Simulation summary

Q: What does r²SCAN give for a tin dopant on a selenium site (SnSe) in rock-salt magnesium selenide (1 in 27) (remark: doubtful)?
A: The energy of substitution is 5.2 eV.

Task: estimate the r²SCAN result for a strontium dopant on a calcium site (SrCa) in CaAg<sub>2</sub>Se<sub>2</sub> (space group P-3m1, no. 164) (1 in 6).
Answer: energy of substitution -0.1 eV

Task: estimate the r2SCAN+rVV10 result for a rhodium dopant on a platinum site (RhPt) in Fr<sub>2</sub>PtH<sub>2</sub> (space group I4/mmm, no. 139) (1 in 5).
Answer: energy of substitution 2.2 eV

Task: estimate the LDA result for a barium dopant on a strontium site (BaSr) in Sr<sub>6</sub>TiO<sub>8</sub> (space group Fm-3m, no. 225) (1 in 12) (remark: doubtful: it includes the strain energy of another functional's geometry).
Answer: energy of substitution 0.9 eV